First-principles data

Calculations on a primary knock-on magnesium atom in magnesium oxide (MgO) (space group Fm-3m, No. 225) (primary knock-on atom with 6 bonds to O, initial velocity along [-1 -0.88 -0.23], 42° from head-on with a bonded neighbor, aimed 0.6 Å wide of the Mg atom 2.9 Å ahead, 184-atom system at 0 K) with r2SCAN molecular dynamics yield a greatest kinetic energy of any other atom (after a recoil of 35.7 eV) of 12.4 eV, a greatest kinetic energy of any other atom (after a recoil of 42.8 eV) of 16.2 eV, a greatest kinetic energy of any other atom (after a recoil of 51.4 eV) of 20.8 eV, a greatest kinetic energy of any other atom (after a recoil of 61.6 eV) of 26.2 eV, a greatest kinetic energy of any other atom (after a recoil of 67.5 eV) of 29.2 eV and a greatest kinetic energy of any other atom (after a recoil of 74 eV) of 32.4 eV.
Calculations on a recoiling O atom in HfO2 (monoclinic baddeleyite structure, axes a < b < c, β = 99°, bonded to 3 Hf, 192-atom cell at 0 K, kicked along [0.56 1 0.7], 55° from pointing at a bonded neighbour, on a line that passes 0.8 Å from the O atom 2.7 Å ahead) with r2SCAN molecular dynamics yield a greatest kinetic energy of any other atom (after a recoil of 11.9 eV) of 2.6 eV, a greatest kinetic energy of any other atom (after a recoil of 14.3 eV) of 3.5 eV, a greatest kinetic energy of any other atom (after a recoil of 17.2 eV) of 4.0 eV, a greatest kinetic energy of any other atom (after a recoil of 20.6 eV) of 3.7 eV, a greatest kinetic energy of any other atom (after a recoil of 24.8 eV) of 3.5 eV and a greatest kinetic energy of any other atom (after a recoil of 29.7 eV) of 4.3 eV.
Calculations on a primary knock-on arsenic atom in aluminum arsenide (AlAs) (space group F-43m, No. 216) (primary knock-on atom with 4 bonds to Al, initial velocity along [-0.08 -1 -0.75], 33° from head-on with a bonded neighbor, aimed 0.6 Å wide of the As atom 4.0 Å ahead, 144-atom system at 0 K) with r2SCAN molecular dynamics yield a greatest kinetic energy of any other atom (after a recoil of 6.91 eV) of 1.7 eV, a greatest kinetic energy of any other atom (after a recoil of 8.29 eV) of 2.0 eV, a greatest kinetic energy of any other atom (after a recoil of 9.95 eV) of 2.4 eV, a greatest kinetic energy of any other atom (after a recoil of 11.9 eV) of 3.2 eV, a greatest kinetic energy of any other atom (after a recoil of 14.3 eV) of 3.3 eV and a greatest kinetic energy of any other atom (after a recoil of 17.2 eV) of 3.9 eV.
With r2SCAN molecular dynamics, we obtain for a primary knock-on oxygen atom in IGZO (InGaZnO4) (layered, Ga/Zn-ordered structure, axes b < a < c, bonded to 3 In and 1 Zn, 182-atom cell at 0 K, kicked along [0.54 -0.85 1], 38° from pointing at a bonded neighbour, on a line that passes 0.7 Å from the O atom 4.7 Å ahead) (remark: may be off, as a trajectory didn't conserve energy well) a greatest kinetic energy of any other atom (after a recoil of 18.8 eV) of 1.4 eV.